Calculated properties

Crystal; Case; Method; Remark; Result
amorphous In-Ga-Zn oxide (In:Ga:Zn = 1:3:2); "O atom (bonded to 2 Ga and 2 Zn; to 2 Ga and 1 Zn without the defect; 3.09 Å from the defect) at an O vacancy holding one H (charge -1; as H on metal; the missing O was bonded to 1 In and 2 Ga; nearest metals Ga at 1.5 Å, Ga at 1.7 Å, In at 2.7 Å, Zn at 3.1 Å and In at 3.5 Å)"; HSE06 on r²SCAN geometries; "such values missed their lab check; a learned potential made the glass; metals trap two of the electrons, and in HSE06 such forms are almost never as stable as charge +1"; quadrupole coupling C_Q of ¹⁷O 3.29 MHz
underdense amorphous InGaZnO4 of density 4.75 g/cm³; O atom (bonded to 2 In and 1 Ga at 1.82 to 2.22 Å) (the lower in coupling of 2 such), no defects, quench #2; LAK on r²SCAN geometries; "such values missed their lab check; a learned potential made the glass; the sign means little, as η is near 1"; quadrupole coupling C_Q of ¹⁷O -3.25 MHz
amorphous 3:1:1 indium-gallium-zinc oxide; "O atom (bonded to 4 In; 2.67 Å from the defect) at an O vacancy holding one H (charge +1; as H on metal; the missing O was bonded to 1 In and 3 Zn; nearest metals In at 2.0 Å, Zn at 2.1 Å, Zn at 2.2 Å, Zn at 2.7 Å and Zn at 3.2 Å)"; HSE06 on r²SCAN geometries; "such values missed their lab check; a learned potential made the glass"; quadrupole coupling C_Q of ¹⁷O 3.18 MHz
a-In2O3; O atom (bonded to 4 In at 2.12 to 2.31 Å), no defects, quench #1; LAK on r²SCAN geometries; "such values missed their lab check; a learned potential made the glass"; quadrupole coupling C_Q of ¹⁷O 3.24 MHz
amorphous 3:1:2 indium-gallium-zinc oxide; O atom (bonded to 1 In, 1 Ga and 1 Zn at 1.83 to 2.12 Å), no defects, quench #4; HSE06 on r²SCAN geometries; "such values missed their lab check; a learned potential made the glass"; quadrupole coupling C_Q of ¹⁷O 5.09 MHz
amorphous 1:1:4 indium-gallium-zinc oxide; "O atom (bonded to 2 In and 2 Zn; 3.00 Å from the defect) at an O vacancy (charge 0; the missing O was bonded to 4 Zn; nearest metals Zn at 1.7 Å, Zn at 1.8 Å, Zn at 2.0 Å, Zn at 2.1 Å and Zn at 2.8 Å)"; r²SCAN; "such values missed their lab check; a learned potential made the glass"; "quadrupole coupling C_Q of ¹⁷O 3.07 MHz; field-gradient asymmetry η 0.24"
amorphous In-Zn oxide (In:Zn = 1:3); "O atom (bonded to 1 In and 3 Zn; 2.84 Å from the defect) at an O vacancy (charge 0; the missing O was bonded to 1 In and 3 Zn; nearest metals Zn at 1.7 Å, In at 1.9 Å, Zn at 2.1 Å, Zn at 2.4 Å and Zn at 3.2 Å)"; HSE06 on r²SCAN geometries; "such values missed their lab check; a learned potential made the glass; it may ionize in a larger cell"; quadrupole coupling C_Q of ¹⁷O 2.46 MHz
amorphous In-Zn oxide (In:Zn = 1:1); "O atom (bonded to 1 In and 3 Zn; 3.27 Å from the defect) at an O vacancy holding one H (charge +1; as H on metal; the missing O was bonded to 4 In; nearest metals In at 2.1 Å, In at 2.2 Å, In at 2.2 Å, In at 2.4 Å and Zn at 3.5 Å)"; r²SCAN; "such values missed their lab check; a learned potential made the glass"; "quadrupole coupling C_Q of ¹⁷O -3.86 MHz; field-gradient asymmetry η 0.86"
amorphous In-Ga-Zn oxide (In:Ga:Zn = 5:1:3); "O atom (bonded to 1 In and 3 Zn; 3.68 Å from the defect) at an O vacancy (charge +2; the missing O was bonded to 1 Ga and 2 Zn; nearest metals Zn at 2.4 Å, Ga at 2.5 Å, Zn at 2.7 Å, Zn at 3.0 Å and Zn at 3.4 Å)"; LAK on r²SCAN geometries; "such values missed their lab check; a learned potential made the glass; includes a lasting rearrangement of the glass"; quadrupole coupling C_Q of ¹⁷O 3.83 MHz
amorphous 1:1:2 indium-gallium-zinc oxide; O atom (bonded to 4 Zn at 1.94 to 2.06 Å), no defects, quench #5; LAK on r²SCAN geometries; "such values missed their lab check; a learned potential made the glass"; quadrupole coupling C_Q of ¹⁷O 2.75 MHz
amorphous In-Ga-O with In:Ga = 1:1; "O atom (bonded to 2 In and 1 Ga; 2.72 Å from the defect) at interstitial H (charge -1; as H on metal; nearest metals In at 1.8 Å, Ga at 2.3 Å, Ga at 2.9 Å, In at 3.0 Å and Ga at 3.2 Å)"; r²SCAN; "such values missed their lab check; a learned potential made the glass; usually not the lowest form at this charge"; "quadrupole coupling C_Q of ¹⁷O 5.02 MHz; field-gradient asymmetry η 0.81"
a-Ga2O3; "O atom (bonded to 3 Ga; 3.01 Å from the defect) at an O vacancy holding one H (charge +1; as H on metal; the missing O was bonded to 3 Ga; nearest metals Ga at 1.7 Å, Ga at 1.9 Å, Ga at 2.5 Å, Ga at 3.1 Å and Ga at 3.5 Å)"; LAK on r²SCAN geometries; "such values missed their lab check; a learned potential made the glass"; quadrupole coupling C_Q of ¹⁷O 5.36 MHz